Calculated properties

Ta5Ga2C3 (space group R-3m) by r2SCAN => DOS near EF (about ±0.4 eV) 0.256 states/eV per atom
RbLiZnO2 (space group I-4m2), (100) facet, 7.0 Å thin film by mBEEF => calculated lowest direct band-gap energy E_dir 2.208 eV
Ti5O (space group C2/c) by OFR2 => DOS near EF (about ±0.4 eV) 0.823 states/eV per atom
B2 YZn by r2SCAN => DOS near EF (about ±0.4 eV) 0.779 states/eV per atom